Simulation summary

According to r²SCAN+rVV10, CO adsorbed on fluorinated α-Al2O3(1-102), with 8.2 terminal F and 8.2 bridging F per nm² (coverage 0.82 per nm², intact) (remark: the surface is metastable, as it has a lower form) has a shortest nonbonded C···F distance between adsorbate C and surface F of 2.84 angstrom and a largest change in C-O bond length on adsorption of -0.002 angstrom.